{"compound": "CH2OH adsorbed on Ir(211) precovered with 9.1 CO per nm²", "system": "1.09 nm² cell", "method": "rev-vdW-DF2", "remark": "the layer rearranges into a higher form than its reference, and a lower one may exist", "net Bader charge on the adsorbate [e]": -0.04, "work function change on adsorption [eV]": -0.46, "highest harmonic wavenumber of the adsorbate [cm-1]": 3546}
{"compound": "fluorinated m-HfO2(-111) with 18.3 F/nm²", "system": "reaction Hf* + 4 F* + 3 SiBr4(g) → Hf vacancy + HfFBr3(g) + 3 SiFBr3(g) at a top Hf atom (originally bonded to 6 F; already out on the surface, 6.3 Å from its lattice site), with surface reconstruction, 1.31 nm² surface cell", "method": "rev-vdW-DF2//r2SCAN+rVV10", "remark": "r2SCAN+rVV10 missed its lab check on which materials etch; the surface has many rebuilt forms, and lower ones may exist; the surface is metastable, as it has a lower form", "overall reaction energy per atom removed [eV]": 1.23}
{"compound": "gaseous Ti(NMe2)3(SMe)", "system": "name: tris(dimethylamido)(methanethiolato)titanium", "method": "G0W0@ωB97X-D3(BJ)//ωB97X-D3(BJ)", "remark": "not checked against measurements", "binding energy of occupied level 13 (counted from the highest, with levels of like energy grouped) [eV]": 15.3, "binding energy of occupied level 14 (counted from the highest, with levels of like energy grouped) [eV]": 15.6, "binding energy of occupied level 15 (counted from the highest, with levels of like energy grouped) [eV]": 15.9, "binding energy of occupied level 16 (counted from the highest, with levels of like energy grouped) [eV]": 19.0, "binding energy of occupied level 17 (counted from the highest, with levels of like energy grouped) [eV]": 19.8, "binding energy of occupied level 18 (counted from the highest, with levels of like energy grouped) [eV]": 22.8}
{"compound": "C diffusion along the Σ13 (510)[001] symmetric tilt grain boundary in bcc Mo", "method": "RPBE", "remark": "the same calculation in r2SCAN missed its lab check", "segregation energy from its most stable site in bulk Mo (negative if bound) [eV]": -2.36}
{"compound": "Fe_Mo-V_Te defect pair in a free-standing 2H-MoTe2 monolayer", "method": "HSE06", "remark": "such values missed their lab check", "transition level above valence band (+1/0) [eV]": 0.21, "transition level below conduction band (+1/0) [eV]": 1.36, "transition level relative to the vacuum level (+1/0) [eV]": -5.00, "transition level above valence band (0/-1) [eV]": 0.76, "transition level below conduction band (0/-1) [eV]": 0.81, "transition level relative to the vacuum level (0/-1) [eV]": -4.46}
{"compound": "product complex of the vapor-phase ligand redistribution WOF4 + AlI3 → WOF3I + AlFI2", "system": "singlet state", "method": "PW6B95-D3(BJ)//ωB97X-D3(BJ) (ωB97X-V for some structures)", "remark": "not checked against measurements", "enthalpy at 298 K relative to the separated reactants [kJ/mol]": -122.0}
{"compound": "cubic scandium nitride (ScN)", "space_group": "Fm-3m, cubic", "system": "cleavage along the (211) plane, interlayer spacing 0.92 Å at the cut, mixed Sc/N termination on both faces", "method": "r2SCAN", "remark": "on a k-mesh that may miss the band edges", "computed band gap (at a rigid opening of 1.05 Å) [eV]": 0.01, "computed band gap (at a rigid opening of 1.4 Å) [eV]": 0.10, "computed band gap (at a rigid opening of 1.9 Å) [eV]": 0.00, "computed band gap (at a rigid opening of 2.6 Å) [eV]": 0.00, "computed band gap (at a rigid opening of 3.6 Å) [eV]": 0.00}
{"compound": "diffusion of the pair of substitutional Ge and a vacancy on Si sites in bulk C11b WSi2", "method": "RPBE", "remark": "not checked against measurements", "migration barrier [eV]": 0.75}
{"compound": "Al:MgZnO2 (Pmc2₁) at [Al] = 6.6×10²⁰ cm⁻³, i.e. 3.12% of the Mg sites", "system": "periodically doped ordered alloy, neutral impurities, r2SCAN cell parameters from before doping, excluding SOC", "method": "LAK on r2SCAN geometries", "remark": "the same calculation in HSE06 missed its lab check", "Fermi level above the valence band edge [eV]": 3.553, "rise of the absorption edge [eV]": 0.704, "optical effective mass of the electrons [m_e]": 0.442, "unscreened plasma energy [eV]": 1.44}
{"compound": "BAs", "space_group": "F-43m", "system": "cleavage on the (111) plane, cut between atomic planes 2.07 Å apart, with B outermost on one side and As on the other", "method": "r2SCAN", "traction (at a rigid opening of 0.15 Å) [GPa]": 19.0, "traction (at a rigid opening of 0.3 Å) [GPa]": 28.0, "traction (at a rigid opening of 0.45 Å) [GPa]": 31.3, "traction (at a rigid opening of 0.54 Å) [GPa]": 31.8, "traction (at a rigid opening of 0.6 Å) [GPa]": 31.6, "traction (at a rigid opening of 0.8 Å) [GPa]": 29.7}
{"compound": "amorphous multicomponent oxide with In, Ga and Zn cations in a mole ratio of 1:2:1", "system": "In atom (bonded to 6 O at 2.08 to 2.37 Å), pristine structure from quench run 8", "method": "LAK on r2SCAN geometries", "remark": "such values missed their lab check, which had only other elements; a learned potential made the glass", "quadrupole coupling C_Q of ¹¹⁵In [MHz]": 200}
{"compound": "the aqueous cleavage of the B-O bond of B(OH)F-OSi(OH)3 (a cluster model of borosilicate glass) by F⁻ with NH4⁺", "system": "3 further explicit waters, etchant at 1 mol/L, its parts already together, associative path", "method": "B3LYP-D4/C-PCM", "remark": "this method missed its lab check; rough, as its top isn't a saddle", "Gibbs energy rise at 25 °C (between the two points that set ωB97M-V's barrier) [kJ/mol]": 79.6}
{"compound": "amorphous In-Zn oxide (In:Zn = 1:1)", "system": "O atom (bonded to 4 In; 3.91 Å from the defect) at an O vacancy (charge +2; the missing O was bonded to 2 In and 2 Zn; nearest metals In at 2.1 Å, In at 2.2 Å, Zn at 2.4 Å, Zn at 2.7 Å and Zn at 3.3 Å)", "method": "HSE06 on r2SCAN geometries", "remark": "such values missed their lab check; a learned potential made the glass; the sign means little, as η is near 1", "quadrupole coupling C_Q of ¹⁷O [MHz]": 1.92}
{"compound": "C substituting for Si at the coincidence interface of tetragonal WSi2(110) with Ta-terminated WC-type TaN(0001)", "system": "one solute atom per 0.71 nm², matched at 4:9 surface cells, rotated by 0.2°, TaN strained by 3.1% and 2.3%", "method": "r2SCAN", "remark": "this method missed its lab check; an idealized interface, with no sites tried inside the TaN; the host has moments that may be an artifact; the conductor would break within itself first", "Rice-Wang change in the work of separation per solute atom (negative if embrittling) (solute on the WSi2 fracture surface) [eV]": 0.85, "change in the work of separation per area (solute on the WSi2 fracture surface) [J/m²]": 0.19}
{"compound": "Ta(110) with 0.8 Cl per nm² on its terrace", "system": "etch step *Ta + *Cl → TaCl(g) (the Ta is an adatom, and takes Cl from the terrace), 1.23 nm² cell", "method": "r2SCAN+rVV10", "remark": "the open-shell product is less sure", "zero-point correction to the reaction energy (to the separated products) [eV]": -0.05}
{"compound": "amorphous InGaZnO4 containing an H_i defect", "system": "averaged over samples", "method": "HSE06 + transition-state theory with r2SCAN prefactors", "remark": "a learned potential made the glass; the activation energy is too high, to judge by measurements", "log10 of the defect's diffusivity in cm²/s (charge +1, at 100 °C)": -18.3, "log10 of the defect's diffusivity in cm²/s (charge +1, at 200 °C)": -14.8}
{"compound": "amorphous multicomponent oxide with In, Ga and Zn cations in a mole ratio of 1:3:6", "system": "O atom (bonded to 3 Ga at 1.89 to 1.90 Å), pristine structure from quench run 7", "method": "LAK on r2SCAN geometries", "remark": "such values missed their lab check; a learned potential made the glass", "quadrupole coupling C_Q of ¹⁷O [MHz]": 5.73}
{"compound": "diamond cubic Si", "system": "defect pair of substitutional Se and substitutional B, charge 0, spin 1/2, about Cs symmetry, nucleus: Si with 4 Si at 2.36 Å, 5.85 Å from the atom with the most spin, mean of 4 alike", "method": "DD-PBE0 on HSE06 geometries", "remark": "probably depends on the cell's size; the isotropic part lacks core polarization", "isotropic ²⁹Si hyperfine coupling a [MHz]": -14.6, "axial ²⁹Si hyperfine coupling b (A∥ = a + 2b) [MHz]": -0.39}
{"compound": "amorphous multicomponent oxide with In, Ga and Zn cations in a mole ratio of 1:1:4", "system": "O atom (bonded to 1 In, 1 Ga and 2 Zn at 1.84 to 2.25 Å), pristine structure from quench run 5", "method": "r2SCAN with semicore states", "remark": "such values missed their lab check; a learned potential made the glass", "quadrupole coupling C_Q of ¹⁷O [MHz]": 3.04}
{"compound": "freestanding (111)-oriented HfO2 thin film 6 cation layers thick, cut from the ferroelectric orthorhombic Pca2_1 phase", "system": "c-axis polarization, (1×2) surface cell, passivated with 2 OH⁻ at the positive polar face and 2 H⁺ at the negative polar face, 1 Si on Hf sites in a 90 Å² cell, dopants mid-film", "method": "PBEsol on r2SCAN+rVV10 geometries", "remark": "not checked against measurements", "solution energy (taking up α-cristobalite and giving off monoclinic HfO2) [eV per Si]": 1.976}
{"compound": "wurtzite GaN", "space_group": "P63mc", "system": "Cd on Ga's site next to Si on Ga's site, charge +1, spin 1/2, about C1 symmetry, nucleus: Ga with 4 N at 1.93 to 1.97 Å, 5.16 Å from the atom with the most spin", "method": "PBEsol on HSE06 geometries", "quadrupole coupling eQVzz/h of ⁶⁹Ga [MHz]": 3.65, "net spin on the atom (in its Voronoi cell) [electrons]": 0.003}
{"compound": "the reaction SiH2Cl2* → SiH2Cl* + Cl* on Si-terminated Mo3Si(110) precovered with 17.7 Mo per nm²", "system": "1.35 nm² cell", "method": "optB88-vdW//rev-vdW-DF2", "remark": "the same calculation in rev-vdW-DF2 missed its lab check on clean surfaces' barriers; a reactant or product has no intact minimum; further bonds break past the saddle", "energy of the transition state relative to the gas-phase reactant [eV]": -1.20}
{"compound": "a-InGaO (In:Ga = 1:5)", "system": "Ga atom (bonded to 5 O; to 4 O without the defect; 3.92 Å from the defect) at an O vacancy (charge +2; the missing O was bonded to 1 In and 2 Ga; nearest metals In at 1.9 Å, Ga at 2.0 Å, Ga at 2.6 Å, Ga at 2.7 Å and In at 3.3 Å)", "method": "HSE06 on r2SCAN geometries", "remark": "such values missed their lab check; a learned potential made the glass; includes a lasting rearrangement of the glass", "quadrupole coupling C_Q of ⁷¹Ga [MHz]": -28.3}
{"compound": "a-InZnO (In:Zn = 1:3)", "system": "Zn atom (bonded to 4 O at 2.01 to 2.11 Å), pristine structure from quench run 5", "method": "r2SCAN with semicore states", "remark": "such values missed their lab check; a learned potential made the glass", "quadrupole coupling C_Q of ⁶⁷Zn [MHz]": -12.4}
{"compound": "amorphous multicomponent oxide with In, Ga and Zn cations in a mole ratio of 5:1:3", "system": "O atom (bonded to 3 In and 1 Zn; 3.68 Å from the defect) at an O vacancy holding one H (charge +1; as H on metal; the missing O was bonded to 4 In; nearest metals In at 2.0 Å, In at 2.0 Å, In at 2.3 Å, In at 3.6 Å and In at 3.6 Å)", "method": "LAK on r2SCAN geometries", "remark": "such values missed their lab check; a learned potential made the glass", "quadrupole coupling C_Q of ¹⁷O [MHz]": 1.26}
{"compound": "hydroxylated α-Al2O3(0001), with 15.3 bridging OH per nm²", "system": "reaction O-H* + SiBr4 → O-SiBr3* + HBr (first ligand exchange), 1.37 nm² cell", "method": "transition-state theory on HSE06-D3(BJ)//r2SCAN+rVV10", "remark": "r2SCAN+rVV10 missed its lab check on barriers", "log10 of the rate of crossing the barrier in s⁻¹ (from the gas at 1 Torr, per free site, 100 °C)": -2.9, "log10 of the rate of crossing the barrier in s⁻¹ (from the gas at 1 Torr, per free site, 200 °C)": -2.1, "log10 of the rate of crossing the barrier in s⁻¹ (from the gas at 1 Torr, per free site, 300 °C)": -1.6, "log10 of the rate of crossing the barrier in s⁻¹ (from the gas at 1 Torr, per free site, 400 °C)": -1.2, "log10 of the rate constant of crossing the barrier in s⁻¹ (from the adsorbed state, 100 °C)": 0.1, "log10 of the rate constant of crossing the barrier in s⁻¹ (from the adsorbed state, 200 °C)": 2.7}
{"compound": "amorphous In-Ga-Zn oxide (In:Ga:Zn = 4:2:3)", "system": "O atom (neighbours Ga at 1.80 Å (which has 4 O), Zn at 2.02 Å (5 O), In at 2.05 Å (5 O)), defect-free, quenched sample 5, 1 eV broadening, energy scale calibrated to ZnO's measured peak", "method": "r2SCAN with half a core hole", "remark": "such values missed their lab check; a learned potential made the glass", "onset of the O K-edge absorption (where the cross-section reaches 0.25 Mb) [eV]": 531.37, "centroid of the O K-edge absorption (over 528 to 548 eV) [eV]": 539.25, "peak energy of the O K-edge absorption (1st of 5 peaks) [eV]": 532.8, "peak energy of the O K-edge absorption (2nd of 5 peaks) [eV]": 535.9, "peak energy of the O K-edge absorption (3rd of 5 peaks) [eV]": 537.7, "peak energy of the O K-edge absorption (4th of 5 peaks) [eV]": 540.7}
{"compound": "gas-phase dissociative electron attachment e⁻ + MoCl3(NMe2) → MoCl3⁻ + NMe2", "method": "CCSD(T)//ωB97X-D3(BJ)", "remark": "not checked against measurements; a large triples correction", "thermochemical threshold energy at 0 K [eV]": 0.49}
{"compound": "atomic H on H-precovered (6.6 nm⁻²) Al/Co-terminated CoAl(110)", "system": "in-plane cell area 0.91 nm²", "method": "rev-vdW-DF2", "remark": "this method missed its lab check on clean surfaces", "formation energy (against H2(g)) [eV]": -0.60, "change in adsorption energy from the clean surface (positive if weaker) [eV]": 0.14}
{"compound": "In2O3 in the amorphous state", "system": "O atom (neighbours In at 2.15 Å (which has 5 O), In at 2.16 Å (6 O), In at 2.25 Å (4 O), In at 2.34 Å (5 O); 2.33 Å from the defect) at an O vacancy (charge 0; the missing O was bonded to 4 In; nearest metals In at 1.7 Å, In at 2.2 Å, In at 2.3 Å, In at 2.6 Å and In at 3.8 Å), spectral broadening 1 eV, measured ZnO peak used as the energy calibration standard", "method": "r2SCAN with half a core hole", "remark": "not checked against measurements; a learned potential made the glass; it may ionize in a larger cell; includes a lasting rearrangement of the glass", "peak cross-section of the O K-edge absorption (1st of 2 peaks) [Mb]": 1.21, "peak cross-section of the O K-edge absorption (2nd of 2 peaks) [Mb]": 0.77}
{"compound": "tetragonal SrTiO3", "space_group": "I4/mcm, tetragonal", "system": "substitutional Au on the Ti site, charge 0, spin 1/2, about C1 symmetry, nucleus: Ti with 6 O at 1.83 to 2.02 Å, 3.95 Å from the atom with the most spin", "method": "r2SCAN on HSE06 geometries", "remark": "not checked against measurements; this charge is never the stable one; some of the distortion may be the host's own", "quadrupole coupling eQVzz/h of ⁴⁷Ti [MHz]": -18.9}
{"compound": "monoclinic HfO2", "system": "substitutional Hg on the Hf site, charge -3, spin 1/2, about C1 symmetry, nucleus: O with 3 Hf at 2.06 to 2.12 Å, 2.39 Å from the atom with the most spin", "method": "r2SCAN on HSE06 geometries", "remark": "this charge is never the stable one", "quadrupole coupling eQVzz/h of ¹⁷O [MHz]": 0.41, "net spin on the atom (in its Voronoi cell) [electrons]": 0.073}